{"compound": "Rh(C2H4)2Cp adsorbed on Rh(111) precovered with 5.1 H per nm²", "system": "surface cell area 1.57 nm²", "method": "rev-vdW-DF2", "shortest C-Rh distance (adsorbate C, surface Rh) [Å]": 2.17, "d_max(Rh-C) within the adsorbate [Å]": 2.39, "d_max(C-C) within the adsorbate [Å]": 1.48}